Computed values

compound & system & theory & remark & log10 of the molecular desorption rate constant in s⁻¹ at 150 °C & log10 of the molecular desorption rate constant in s⁻¹ at 250 °C & log10 of the molecular desorption rate constant in s⁻¹ at 350 °C & log10 of the molecular desorption rate constant in s⁻¹ at 450 °C \\
\hline
non-crystalline HfO$_2$ with 6.7 surface OH groups per square nanometer & inhibitor layer of diethyl sulfide (bound by Et2S → Et2S*), 1.19 nm² cell, 0.8 molecules per nm² & transition-state theory on ωB97M-V//r²SCAN+rVV10 & r2SCAN+rVV10 missed its lab check on layers' densities and losses; one patch of a glass that a learned potential made; this layer may not form & 2.9 & 5.6 & 7.4 & 8.7 \\